DFT results

* 4H-SiC, fluorine replacing carbon, 4H phase, 1×10²⁰ cm⁻³ of off-center F_C(h) in the -1 charge state, without electron-phonon scattering: r²SCAN + T-matrix and Boltzmann transport (remark: this method missed its lab check on dopants that give free carriers; the defect's scattering is probably a little low) average phonon-defect scattering rate at 2 THz due to force-constant changes only 0.63 ns⁻¹, average phonon-defect scattering rate at 3 THz due to force-constant changes only 3.9 ns⁻¹, average phonon-defect scattering rate at 4 THz due to force-constant changes only 18 ns⁻¹, average phonon-defect scattering rate at 6 THz due to force-constant changes only 220 ns⁻¹, average phonon-defect scattering rate at 8 THz due to force-constant changes only 170 ns⁻¹, average phonon-defect scattering rate at 12 THz due to force-constant changes only 130 ns⁻¹
* zinc-blende InAs (F-43m), Ti on In's site, charge +1, no free-carrier scattering, 1e20 defects/cm³: HSE06 (partly with r²SCAN force constants) + T-matrix and Boltzmann transport (remark: the same calculation in r2SCAN missed its lab check on dopants that give free carriers; the defect's scattering is probably a little low) average phonon-defect scattering rate at 0.5 THz due to force-constant changes only 0.091 ns⁻¹, average phonon-defect scattering rate at 1 THz due to force-constant changes only 2.8 ns⁻¹, average phonon-defect scattering rate at 1.5 THz due to force-constant changes only 21 ns⁻¹, average phonon-defect scattering rate at 2 THz due to force-constant changes only 52 ns⁻¹
* C (Fd-3m, no. 227), substitutional cerium, defect conc. 1E20/cm³, charge 0: HSE06 (partly with r²SCAN force constants) + T-matrix and Boltzmann transport (remark: the same calculation in r2SCAN missed its lab check; from a small supercell, whose images affect the defect strongly) average phonon-defect scattering rate at 4 THz due to force-constant changes only 2.5 ns⁻¹, average phonon-defect scattering rate at 6 THz due to force-constant changes only 19 ns⁻¹, average phonon-defect scattering rate at 8 THz due to force-constant changes only 140 ns⁻¹, average phonon-defect scattering rate at 12 THz due to force-constant changes only 300 ns⁻¹, average phonon-defect scattering rate at 16 THz due to force-constant changes only 170 ns⁻¹, average phonon-defect scattering rate at 24 THz due to force-constant changes only 140 ns⁻¹
* B4 ZnO, vanadium replacing zinc, charge state +3, free-carrier scattering neglected, defect concentration 1 × 10²⁰ cm⁻³: PBEsol (partly with r²SCAN force constants) + T-matrix and Boltzmann transport (remark: the same calculation in r2SCAN missed its lab check on dopants that give free carriers; the defect's scattering is probably a little low; the longest shear waves are probably too slow) average phonon-defect scattering rate at 0.5 THz due to force-constant changes only 0.083 ns⁻¹, average phonon-defect scattering rate at 1 THz due to force-constant changes only 0.93 ns⁻¹